Computed values

r²SCAN+SOC gives trigonal Al2CrTa3C2 [P3m1, trigonal] an orbital moments (spins along c, Cr) of 0.012 μB and an orbital moments (spins along a, Cr) of 0.023 μB.
r²SCAN+SOC gives orthorhombic Co3La [Pmmn, orthorhombic] an orbital moments (spins along a, La) of -0.006 μB.
r²SCAN+SOC predicts that cementite-type tricobalt carbide has an orbital moments (spins along a, C) of -0.001 μB and an orbital moments (spins along b, C) of -0.002 μB.
r²SCAN+SOC gives tetragonal Au4MnZr [P4/mmm, tetragonal] an orbital moments (spins along c, Zr) of 0.035 μB, an orbital moments (spins along c, Mn) of 0.006 μB, an orbital moments (spins along a, Zr) of -0.014 μB and an orbital moments (spins along a, Mn) of 0.008 μB.